DFT results

Formula  Space group  System  Method  Result
B3 MgTe  -  copper replacing magnesium (Cu$_\text{Mg}$)  r2SCAN+rVV10 with HSE06 band edges  unpaired-electron count n$_{unp}$ at a net charge of +1 0.00; unpaired-electron count n$_{unp}$ at a net charge of 0 1; unpaired-electron count n$_{unp}$ at a net charge of -1 0.00
PdF$_4$  Fdd2, #43  hydrogen interstitial defect (H$_\text{i}$)  r2SCAN with HSE06 band edges  (+/0) CTL above the VBM 1.46 eV; donor ionization energy (+/0) 1.52 eV